DFT results

When A15 Mo3Ge is calculated with SevenNet-l3i5 (machine-learned potential), the energy of formation is -0.20 eV/atom. In the lab, it shows a formation enthalpy of -21 kJ/mol, or -0.0544 eV/atom.
We ran DFT (PBEsol) on rhombohedral Mo6Ni7 [R-3m] and found that its energy of formation is -0.06 eV/atom.
When orthorhombic Sr3CaS4 [Cmmm] is calculated with DFT (PBEsol), the energy of formation is -2.20 eV/atom.
When monoclinic GdO2 [C2/m] is calculated with rMS-RPBEl (remark: doubtful: it includes the strain energy of another functional's geometry), the energy of formation is -2.75 eV/atom.
When a two-dimensional crystal of monoclinic BiSbSeTe2 [Cm] (1 layer) is calculated with MACE-MPA-0+D3(BJ) (machine-learned potential), the energy of formation is -0.19 eV/atom.
When PtAsN [P213] is calculated with PET-OMAD-S (machine-learned potential), the energy of formation is 0.00 eV/atom.
When tetragonal Ir4MgZnAl2 [I4/mmm] is calculated with DFT (PBEsol), the energy of formation is -0.61 eV/atom.
When Hf4ZrC5 [I4/mmm] is calculated with hybrid DFT (HSE06) (remark: doubtful: it includes the strain energy of another functional's geometry), the energy of formation is -1.05 eV/atom.
When a two-dimensional crystal of monoclinic Sn4GeSe10 [C2/m] (1 layer) is calculated with DFT (LDA), the energy of formation is -0.22 eV/atom.
We ran SOGGA on monoclinic Ti5TaN6 [C2/m] (remark: doubtful: it includes the strain energy of another functional's geometry) and found that its energy of formation is -1.83 eV/atom.
We ran DFT (PBEsol) on hexagonal Ti2SnN [P63/mmc] and found that its energy of formation is -1.23 eV/atom.
When scrutinyite (PbO2) is calculated with BLYP+D3(BJ) (remark: doubtful: it relaxed to a cell whose proportions differ from the given one's by over 8%), the energy of formation is -1.00 eV/atom. When it is measured, the formation enthalpy is -265.8 kJ/mol (α, 298 K).